Pt/Ru(0001) (ε = −1%, T = 25 °C, p = 10000 Pa)
functional: our DFT code (PBE)
energy of the most favorable exchange with the second layer: 0.52 eV
activation barrier for the O + H reaction: 0.66 eV
cleaning time (log10 of the value in seconds): -2.05

Pt3In on Re(0001) with an interlayer of Ir (T = 250 °C, strain = +2%)
functional: VASP (RPBE)
energy of the most favorable exchange with the second layer: 1.09 eV
Ead of CO: -0.963 eV
wavenumber of the C–O stretching vibration of CO adsorbed atop: 2059 cm⁻¹

Pt3Pd/Os(0001) (ε = −1.5%, T = 25 °C, p = 1 Pa)
functional: VASP (RPBE)
energy of the most favorable exchange with the second layer: 0.85 eV
activation barrier for the O + H reaction: 1.03 eV
forward activation energy of the OH + H step: 0.73 eV
cleaning time (log10 of the value in seconds): 4.02

Rh3Sn/Rh(111) (ε = −1%, T = 90 °C, p = 100 Pa)
functional: our DFT code (PBE)
energy of the most favorable exchange with the second layer: 0.89 eV
forward activation energy of the OH + H step: 0.72 eV
cleaning time (log10 of the value in seconds): -0.76

Pt/Pd/Pt(111)
functional: VASP (RPBE)
energy of the most favorable exchange with the second layer: 0.03 eV
overpotential for ORR: 0.603 V
overpotential for the hydrogen evolution reaction: 0.17 V
dissolution potential U_diss: 1.19 V

Rh/Ru(0001), 60 °C, 100 Pa
functional: RPBE
energy of the most favorable exchange with the second layer: 0.43 eV
activation barrier for the O + H reaction: 1.18 eV

iridium on the (0001) face of ruthenium (temperature 160 °C, pressure 10000 Pa)
functional: our DFT code (PBE)
energy of the most favorable exchange with the second layer: 0.25 eV
activation barrier for the O + H reaction: 0.94 eV
cleaning time (log10 of the value in seconds): -2.73

Pt3Rh/Rh(111), 250 °C, 10000 Pa
functional: our DFT code (PBE)
energy of the most favorable exchange with the second layer: 0.31 eV
forward activation energy of the OH + H step: 0.22 eV
cleaning time (log10 of the value in seconds): -5.46

surface layer of Pt3Au on the (111) face of palladium
functional: VASP (RPBE)
energy of the most favorable exchange with the second layer: -0.11 eV
overpotential for ORR: 0.643 V
overpotential for the hydrogen evolution reaction: 0.29 V
dissolution potential U_diss: 1.17 V

Rh(111) (T = 100 °C, p = 100 Pa)
functional: our DFT code (PBE)
energy of the most favorable exchange with the second layer: 0.00 eV
activation barrier for the O + H reaction: 1.09 eV
forward activation energy of the OH + H step: 0.79 eV
cleaning time (log10 of the value in seconds): 0.84

+2% strained Os(0001) at 10000 Pa and 25 °C
functional: our DFT code (PBE)
energy of the most favorable exchange with the second layer: 0.00 eV
forward activation energy of the OH + H step: 0.86 eV

Pt3Ag overlayer on Co-covered Rh(111) held at 200 °C
functional: VASP (RPBE)
energy of the most favorable exchange with the second layer: 0.68 eV
M–CO stretching frequency of atop CO: 434 cm⁻¹
desorption temperature: 226 K
θ_CO: 0.00 ML

slab of palladium on iridium on ruthenium (0001) strained by −1.5% and held at 10 Pa and 25 °C
functional: RPBE
energy of the most favorable exchange with the second layer: 1.00 eV
forward activation energy of the OH + H step: 0.55 eV

Pt3In on Os(0001) with an interlayer of Re (T = 250 °C, strain = +2%)
functional: VASP (RPBE)
energy of the most favorable exchange with the second layer: 1.85 eV
Ead of CO: -0.828 eV
M–CO stretching frequency of atop CO: 439 cm⁻¹
wavenumber of the C–O stretching vibration of CO adsorbed atop: 2051 cm⁻¹

Pd3Ge/Pd(111) at −2% strain, 285 °C
functional: our DFT code (PBE)
energy of the most favorable exchange with the second layer: 0.19 eV
Ead of CO: -1.69 eV
M–CO stretching frequency of atop CO: 435 cm⁻¹
wavenumber of the C–O stretching vibration of CO adsorbed atop: 2063 cm⁻¹

+1% strained Ir3Sn/Ir(111) surface at 100 °C
functional: RPBE
energy of the most favorable exchange with the second layer: 1.68 eV
Ead of CO: -1.45 eV

Pt3Sn/Ir(111) at +1.5% strain, 180 °C
functional: VASP (RPBE)
energy of the most favorable exchange with the second layer: 0.71 eV
M–CO stretching frequency of atop CO: 474 cm⁻¹
desorption temperature: 253 K
θ_CO: 0.004 ML

Rh3Au/Os(0001) (ε = −2%, T = 110 °C, p = 10000 Pa)
functional: our DFT code (PBE)
energy of the most favorable exchange with the second layer: 0.74 eV
activation barrier for the O + H reaction: 1.14 eV
cleaning time (log10 of the value in seconds): 0.57

−1% strained Pt3Sn/Pt(111) surface at 150 °C
functional: VASP (RPBE)
energy of the most favorable exchange with the second layer: 0.35 eV
desorption temperature: 343 K
θ_CO: 0.25 ML

Pt/Rh/Pd(111) at +2% strain
functional: RPBE
energy of the most favorable exchange with the second layer: 0.20 eV
OH scaling-relation residual: 0.18 eV

−1.5% strained Pt3Ge/Ru(0001) surface at 250 °C
functional: VASP (RPBE)
energy of the most favorable exchange with the second layer: 0.94 eV
M–CO stretching frequency of atop CO: 451 cm⁻¹
wavenumber of the C–O stretching vibration of CO adsorbed atop: 2076 cm⁻¹
desorption temperature: 228 K
θ_CO: 0.00 ML

−0.2% strained Cu3Pt/Co(0001) surface at 190 °C
functional: VASP (RPBE)
energy of the most favorable exchange with the second layer: 0.74 eV
M–CO stretching frequency of atop CO: 470 cm⁻¹
wavenumber of the C–O stretching vibration of CO adsorbed atop: 2065 cm⁻¹

Os3Au/Ru(0001) (ε = −1%, T = 300 °C, p = 10000 Pa)
functional: RPBE
energy of the most favorable exchange with the second layer: -0.24 eV
forward activation energy of the OH + H step: 0.87 eV

Ru3Pd/Ru(0001), 150 °C, 100 Pa
functional: our DFT code (PBE)
energy of the most favorable exchange with the second layer: 1.23 eV
activation barrier for the O + H reaction: 1.63 eV
forward activation energy of the OH + H step: 1.28 eV
cleaning time (log10 of the value in seconds): 5.63